Simulation summary

r²SCAN+rVV10 gives the reaction SiF4(g) → SiF3* + F* (dissociative adsorption) at the two atoms of one dimer (bare Si and bare Si) on 3C-SiC(001)-2x1, H-covered except at the site (A = 1.52 nm² per surface cell) a Si-Si bond length of the newly formed bond in the product of 2.36 angstrom and a new F-Si bond length in the product of 1.60 angstrom.
r²SCAN+rVV10 gives the reaction Si2Cl6 → SiCl3* + SiCl3* (dissociative adsorption; SiCl3 = trichlorosilyl) on bare Si(100) in the buckled-dimer p(2×2) phase (in-plane supercell area of 1.18 nm²) a length of the new Si-Si bond in the product (shorter of two) of 2.33 Å and a length of the new Si-Si bond in the product (longer of two) of 2.34 Å.